Simulation summary

## methylated amorphous SiO2 (a model of SiOCH), with 2.8 Si-CH3 and 1.4 OH per nm², carrying the product of O-H* + Ru(EtCp)(dmpd) → O-Ru(EtCp)* + Hdmpd, reaction Ru(EtCp)* + H2 → RuH(EtCp)* + H* (with that H on an atom that held the fragment), supercell area 1.45 nm², p_gas = 10 Pa
transition-state theory on rev-vdW-DF2//r²SCAN+rVV10 results
remark: not checked against measurements; one patch of a glass that a learned potential made; the precursor's own reaction is doubtful; the slab may have a lower form
Arrhenius E_a of the reaction from the adsorbed state at 250 °C: 0.90 eV
log10 k_fwd (k_fwd in s⁻¹, adsorbed reactant) at 250 °C: 4.4
log10 of the forward rate per site in s⁻¹ at 250 °C, ignoring the reverse reaction: -2.9